According to r2SCAN+U+rVV10, K$_{3}$Fe$_{2}$Cl$_{9}$ [P$\bar{3}$m1] has a ratio of bulk to shear moduli (K/G) of 1.93, a longitudinal sound velocity v$_{L}$ of 4.10 km s⁻¹, a S-wave velocity V$_{S}$ of 2.27 km s⁻¹, a mean sound speed of 2.53 km s⁻¹, a θ$_{D}$ of 259 K and a glass limit of κ$_{lat}$ of 0.57 W/m-K.
At the r2SCAN level, Cu$_{2}$ZnSiTeSe$_{3}$ [Cm] shows a ratio of bulk to shear moduli (K/G) of 2.22, a longitudinal sound velocity v$_{L}$ of 4.45 km s⁻¹, a S-wave velocity V$_{S}$ of 2.36 km s⁻¹, a mean sound speed of 2.64 km s⁻¹, a θ$_{D}$ of 279 K and a glass limit of κ$_{lat}$ of 0.64 W/m-K.
According to r2SCAN, LaNi$_{6}$Si$_{4}$ [P$\bar{6}$m2] (remark: metallic, and in good metals electrons carry most of the heat) has a ratio of bulk to shear moduli (K/G) of 2.33, a longitudinal sound velocity v$_{L}$ of 6.26 km s⁻¹, a S-wave velocity V$_{S}$ of 3.27 km s⁻¹, a mean sound speed of 3.66 km s⁻¹, a θ$_{D}$ of 463 K and a glass limit of κ$_{lat}$ of 1.3 W/m-K.
At the r2SCAN level, LaPd$_{5}$InP$_{2}$ [P4/mmm] (remark: metallic, and in good metals electrons carry most of the heat) shows a ratio of bulk to shear moduli (K/G) of 3.25, a longitudinal sound velocity v$_{L}$ of 4.65 km s⁻¹, a S-wave velocity V$_{S}$ of 2.17 km s⁻¹, a mean sound speed of 2.44 km s⁻¹, a θ$_{D}$ of 284 K and a glass limit of κ$_{lat}$ of 0.76 W/m-K.